Crystal  Symmetry  Case  Theory  Remark  Result
polar orthorhombic (Pca21) ZrO2 with Nd on 6.25% of the cation sites and compensating vacancies on 1.56% of the O sites  -  (001) film at +2% biaxial strain, one quasi-random Zr30Nd2O63 cell, uniform polarization reversal with oxygen crossing the cation planes, through Pbcm  HSE06 on r²SCAN+rVV10 geometries  4f levels left out  calculated band gap (at the transition state) 4.55 eV
3C-SiC  F-43m  Au on Si's site, 3C polytype, charge -1, spin 1, about C3v symmetry, nucleus: Au with 4 C at 2.11 to 2.14 Å, part of the defect and with the most spin  PBEsol on HSE06 geometries  the ground state is unsure  Voronoi spin population of the atom 0.367 electrons
gas-phase protonolysis TS for VOCl₃ + N₂H₄ → VO(NH₂NH)Cl₂ + HCl  -  singlet-state reaction  ωB97X-D3(BJ)  -  imaginary frequency ν‡ (absolute value) 32 1/cm; r(Cl–H) for the extra bond linking the two reactants 1.96 Å; Cl-H MBO (additional reactant–reactant bond) 0.27; Hirshfeld charge of the first reactant fragment -0.48 e
Si-N hydrolysis reaction, assisted by H₂PO₄⁻, in aqueous etching of silicon nitride (modeled as a Si(NH₂)₃-N(SiH₃)₂ cluster)  -  with 3 extra explicit water molecules and 1 M etchant, via an associative route  ωB97M-V/SMD//B3LYP-D4  this method missed its lab check; the change with temperature is unreliable; another of the molecules may react from a side branch more easily; a lower path may exist; ωB97M-V's Si-N barriers are far below those from measured etch rates  effective activation Gibbs energy at 80 °C (maximum rise above the lowest preceding minimum, reactants included) 61.2 kJ/mol; decadic logarithm of the Eyring–Polanyi rate per bond in s⁻¹ at 80 °C with etchant at 1 mol dm⁻³ 3.8; effective activation Gibbs energy at 160 °C (maximum rise above the lowest preceding minimum, reactants included) 76.7 kJ/mol; decadic logarithm of the Eyring–Polanyi rate per bond in s⁻¹ at 160 °C with etchant at 1 mol dm⁻³ 3.7
an α-In2Se3-type monolayer of AlInSe3 (Se-Al-Se-In-Se from the bottom)  -  the polar form is the one with its fourfold metal below, in the reversed form with its fourfold metal above, on the polar form's lattice  DFT (PBEsol)  not checked against measurements  energy relative to the polar phase 16.20 meV per 5-atom cell; voltage of the top-side vacuum with respect to the bottom-side vacuum 1.442 V
amorphous InGaO_x (In/Ga = 1/5)  -  Ga atom (bonded to 5 O; 3.87 Å from the defect) at interstitial H (charge -1; as a hydroxyl; nearest metals Ga at 2.6 Å, Ga at 2.6 Å, Ga at 2.7 Å, Ga at 2.8 Å and Ga at 3.0 Å)  LAK on r²SCAN geometries  such values missed their lab check; a learned potential made the glass; metals trap two of the electrons, and in HSE06 such forms are almost never as stable as charge +1; includes a lasting rearrangement of the glass  ⁷¹Ga NMR quadrupolar coupling parameter C_Q 28.9 MHz
the reaction CHCC* → CCC* + H* on Al/Cu-terminated θ-CuAl2(101)  -  -  optB88-vdW//rev-vdW-DF2  not checked against measurements; the surface itself rearranges  reaction energy with each species adsorbed separately 0.66 eV
OsSi  Pm-3m  free-standing 3.95 nm thick (110) film, 19 atomic layers  RPBE on rescaled r²SCAN geometries  not checked against measurements  excess energy with respect to bulk at 0 K 0.065 eV per atom; excess energy normalized by the nominal surface area at 0 K 1.59 J m⁻²
MoI* → Mo* + I* on Si-terminated Mo₅Si₃(110)  -  -  rev-vdW-DF2  this method missed its lab check  activation energy (Ea) relative to the adsorbed reactant state 1.25 eV
CH₃OH* dissociation to CH₃O* + H* on CO/Ru(0001) with 9.8 CO species/nm²  -  1.02 nm² of surface per periodic cell  RPBE//rev-vdW-DF2  not checked against measurements  reaction energy with each species adsorbed separately -0.18 eV
HCl/a-InGaZnO₄ (coverage 7.7 nm⁻², clean starting surface)  -  removal of one surface atom as H2O(g), simulation cell with a 1.16 nm² cross-section parallel to the surface  RPBE//r²SCAN+rVV10  not checked against measurements; a rebuilt layer, which a real surface needn't reach; an upper bound; one patch of a glass that a learned potential made  minimum removal energy over the sites sampled, any ligands coming from the surface 0.64 eV
MoF₅* → MoF₄* + F* on Si-terminated Mo₃Si(110) with 17.7 Si/nm² preadsorbed  -  1.35 nm² of surface per periodic cell  harmonic transition-state theory on rev-vdW-DF2  this method missed its lab check on clean surfaces' barriers; the barrier may be too high, as the path starts above the reactants' lowest state; the surface itself rearranges; the search may have missed a lower arrangement of the layer; the barrier may be too low, as DFT didn't follow the whole path  log10 of the fraction of gas-phase collisions with the surface that lead to reaction at 300 °C 0.0
zinc-blende GaP  F-43m  Ce on Ga's site  HSE06 hybrid DFT  not checked against measurements  no-phonon line energy for electron trapping by the defect in charge state +1 1.97 eV; Franck–Condon shift for electron capture at charge +1 0.40 eV; mean phonon energy ħω for electron capture at q = +1 23 meV; classical electron capture barrier ΔEb (initial charge +1) 1.55 eV; luminescence band maximum for radiative capture of an electron by the defect with charge +1 1.57 eV; emission FWHM at 300 K for electron capture in charge state +1 0.35 eV
polar orthorhombic (Pca21) ZrO2 with Ti on 12.5% of the cation sites  -  (111) film at -2% biaxial strain, one quasi-random Zr28Ti4O64 cell, uniform polarization reversal with oxygen crossing the cation planes, through Pbcm  r²SCAN+rVV10  this method missed its lab check; real films switch at far lower fields  intrinsic Ec from the steepest slope of the path (forward) 10.7 MV/cm; intrinsic coercive field from the maximum slope of the switching path, backward 10.4 MV/cm
monoclinic HfO2  P21/c  N on O's site next to Ta on Hf's site, charge 0, on the O site with 4 Hf at 2.14 to 2.25 Å, atom: Hf with 6 O at 2.04 to 2.27 Å and 1 N at 2.17 Å, 2.2 Å from the defect  HSE06 ΔSCF on r²SCAN geometries  such values missed their lab check, which had only other elements; the frozen core may make Hf's shifts 10 to 20% too large  Hf 4f core-level binding energy shift from the defect-free crystal -0.33 eV
Ir at the Mo Σ3 (111) symmetric tilt GB with [11̄0] tilt axis (bcc)  -  most energetically favourable interstice, solute density of one atom per 0.69 nm²  r2SCAN meta-GGA  this method missed its lab check  E_seg vs. substitutional solute in bulk Mo (E_seg < 0: segregation favored) -0.28 eV